DFT-r2SCAN gives Sr2Fe3As4 [P2/c] a volume per atom of 21.7 A^3/atom.

r2SCAN+rVV10 gives BaSiAs$_{2}$ [I$\bar{4}$2d] a shear modulus G of 27 GPa and a modulus of elasticity of 70 GPa.

r2SCAN+rVV10 gives KC$_{8}$Cl [P3m1] a volume per atom of 14.3 A^3/atom.

DFT-PBE gives Co$_{3}$W$_{2}$Ta$_{3}$B [P6$_{3}$/mcm] a net spin moment of 0.00 μ_B/atom.